Computed values

Task: estimate the HSE06 result for ordered Hf0.2Zr0.8Se2 [P-3m1, trigonal].
Answer: calculated smallest direct gap 1.789 eV

Task: estimate the LDA result for Ti3Fe2Zn [P4/mmm] (at 2.5 GPa).
Answer: volume 12.7 Å³/atom

Task: estimate the r2SCAN+D3(BJ) result for SrLa2O2F4 [I4/mmm, tetragonal].
Answer: lowest optical phonon at the zone centre (negative if imaginary) 43.85 cm⁻¹, mean electronic relative permittivity 3.240, long-wavelength refractive index (mean over directions) 1.800 and birefringence (extraordinary less ordinary index) -0.041

Task: estimate the r2SCAN+D4 result for BaCaS2O8 [R-3, rhombohedral].
Answer: volume 13.7 Å³/atom

Task: estimate the PBEsol result for Sn3GeSi [R3m] (+3.6% shear strain between [1-100] and [0001]) (remark: without LO-TO splitting).
Answer: highest zone-center phonon frequency 353 cm-1

Q: What does r2SCAN give for Hg2OTe [I-42d]?
A: The lowest optical phonon at the zone centre (negative if imaginary) is 14.56 cm⁻¹.

Q: What does WC give for Zn2LaSi2 (zinc lanthanum silicide) [P4/mmm, tetragonal]?
A: The volume is 18.4 Å³/atom.

Task: estimate the PET-OMAD-S (machine-learned potential) result for In2BSb3 [I-4m2, tetragonal].
Answer: lowest optical phonon at the zone centre (negative if imaginary) 36.38 cm⁻¹